Calculations on the Cu_Ta substitutional defect at the (11-21) twin boundary in WC-type TaN (solute at the most compressed Ta site of the GB, 1 atom per 0.66 nm²) with r²SCAN (remark: not checked against measurements) yield a segregation energy relative to a substitutional site in bulk TaN (negative = favorable segregation) of 0.09 eV.